Simulation summary

PbTe (P6$_3$/mmc, No. 194), [11$\bar{2}$0] axis strained uniaxially by +1.6% by MS2 -> E$_{strained}$ − E$_{unstrained}$ 0.894 meV/atom, σ (uniaxial, tension positive) 0.524 GPa
cubic InN, [110] axis strained uniaxially by -1% by PBEsol -> E$_{strained}$ − E$_{unstrained}$ 0.765 meV/atom, σ (uniaxial, tension positive) -1.459 GPa
cinnabar-type HgO, uniaxial [0001] strain of +2.4%, laterally clamped by LDA -> E$_{strained}$ − E$_{unstrained}$ 2.013 meV/atom, σ (uniaxial, tension positive) 1.789 GPa
InAlP$_2$ (P3m1, No. 156), biaxial ε$_∥$ = +3%, (0001) plane by GFN1-xTB (tight binding) -> E$_{strained}$ − E$_{unstrained}$ 17.22 meV/atom, average in-plane normal stress (+ tensile, − compressive) 3.710 GPa
In6WO12 (R-3), +1.5% biaxial strain in the (0001) plane by r²SCAN -> E$_{strained}$ − E$_{unstrained}$ 4.509 meV/atom, average in-plane normal stress (+ tensile, − compressive) 3.807 GPa
Ga2Sb (P63/mmc), +2.4% uniaxial strain along [0001], other dimensions held by PBEsol (remark: doubtful) -> E$_{strained}$ − E$_{unstrained}$ 3.277 meV/atom
ZnHgSeTe (P3m1, No. 156), biaxial ε$_∥$ = +3%, (001) plane by PET-OMAD-S (machine-learned potential) -> E$_{strained}$ − E$_{unstrained}$ 13.16 meV/atom, average in-plane normal stress (+ tensile, − compressive) 2.351 GPa
Zn$_4$SeSPo$_2$ (I$\bar{4}$, No. 82), [110] axis strained uniaxially by +1% by r²SCAN -> E$_{strained}$ − E$_{unstrained}$ 0.527 meV/atom, σ (uniaxial, tension positive) 0.648 GPa
HgZn$_2$Te$_3$ (P3m1, No. 156), under +3.6% shear between [1$\bar{1}$00] and [11$\bar{2}$0] by PBEsol -> E$_{strained}$ − E$_{unstrained}$ 2.592 meV/atom, shear stress component 0.765 GPa
MgAlIn$_2$ (I$\bar{4}$m2, No. 119), +3% biaxial (001) strain at constant perpendicular cell length by r²SCAN (remark: doubtful) -> E$_{strained}$ − E$_{unstrained}$ 13.12 meV/atom
Sr$_4$GeTeI$_2$ (P2/m, No. 10), [100] axis strained uniaxially by +3% by r²SCAN -> E$_{strained}$ − E$_{unstrained}$ 4.186 meV/atom, σ (uniaxial, tension positive) 1.139 GPa
MgAs2O6 (P-31m), -2.4% uniaxial strain along [11-20] by TPSS -> E$_{strained}$ − E$_{unstrained}$ 5.585 meV/atom, σ (uniaxial, tension positive) -6.976 GPa
ZnSnF$_6$ (R$\bar{3}$, No. 148), biaxial ε$_∥$ = -1.5%, (0001) plane by r²SCAN -> E$_{strained}$ − E$_{unstrained}$ 0.546 meV/atom, average in-plane normal stress (+ tensile, − compressive) -0.464 GPa
Zn$_7$Se$_4$S$_2$Te (Cm, No. 8), under +3.6% shear between [001] and [010] by Stillinger-Weber (force field) -> E$_{strained}$ − E$_{unstrained}$ 3.585 meV/atom, shear stress component 1.398 GPa
Cs$_3$Bi$_2$Br$_9$ perovskite, biaxial ε$_∥$ = -3%, (0001) plane by r²SCAN -> E$_{strained}$ − E$_{unstrained}$ 5.712 meV/atom, average in-plane normal stress (+ tensile, − compressive) -0.837 GPa
half-Heusler TaFeSb, +2.4% biaxial (111) strain at constant perpendicular cell length by PBEsol -> E$_{strained}$ − E$_{unstrained}$ 24.82 meV/atom, average in-plane normal stress (+ tensile, − compressive) 9.302 GPa
Ba$_2$HfZrO$_6$ (Fm$\bar{3}$m, No. 225), -3% biaxial (001) strain at constant perpendicular cell length by PBEsol -> E$_{strained}$ − E$_{unstrained}$ 39.01 meV/atom, average in-plane normal stress (+ tensile, − compressive) -15.29 GPa
SiGe$_7$ (P$\bar{4}$m2, No. 115), [110] axis strained uniaxially by -3% by Tersoff (force field) -> E$_{strained}$ − E$_{unstrained}$ 7.196 meV/atom, σ (uniaxial, tension positive) -3.381 GPa
SiP (P$\bar{3}$m1, No. 164), biaxial ε$_∥$ = +0.5%, (0001) plane by LDA -> E$_{strained}$ − E$_{unstrained}$ 0.517 meV/atom, average in-plane normal stress (+ tensile, − compressive) 0.916 GPa
HgZnSSe (P3m1), +3% biaxial strain in the (0001) plane, other dimensions held by PET-MAD-S 1.6+D3(BJ) (machine-learned potential) -> E$_{strained}$ − E$_{unstrained}$ 15.63 meV/atom, average in-plane normal stress (+ tensile, − compressive) 3.278 GPa
ZnTe (F-43m), +1.2% uniaxial strain along [001] by revTPSS -> E$_{strained}$ − E$_{unstrained}$ 0.073 meV/atom, σ (uniaxial, tension positive) 0.627 GPa
SrCaI4 (P2/m), -2% biaxial strain in the (100) plane by SevenNet-0+D3(BJ) (machine-learned potential) -> E$_{strained}$ − E$_{unstrained}$ 2.655 meV/atom, average in-plane normal stress (+ tensile, − compressive) -0.485 GPa
Hf4N (Pm-3m), -2.25% uniaxial strain along [001], other dimensions held by PET-OMat-S (machine-learned potential) -> E$_{strained}$ − E$_{unstrained}$ 6.771 meV/atom, σ (uniaxial, tension positive) -5.483 GPa
NiPtAg2O4 (P2/m), +3% uniaxial strain along [010] by PET-OMat-S (machine-learned potential) -> E$_{strained}$ − E$_{unstrained}$ 5.745 meV/atom, σ (uniaxial, tension positive) 4.414 GPa